| compound | space group | case | functional | remark | average DOS within approximately ±0.2 eV of the Fermi level [states/eV per atom] |
|---|---|---|---|---|---|
| tetragonal Ga₄Ir₅Nb (1 1 0) surface | P4/mmm, #123 | slab thickness = 6.2 Å | DFT (PBEsol) | doubtful | 0.690 |
| monoclinic Sn₄Ni₂Ca₃ | C2/m, #12 | - | HSE06 hybrid DFT | - | 0.397 |
| hexagonal Pd₆Sb₂P | P6̄2m, #189 | - | r²SCAN+SOC | - | 0.539 |
| rhombohedral Zn₂Ir₃ (101̄1) surface | R3̄m, #166 | slab thickness = 9.4 Å | DFT-LDA | - | 0.918 |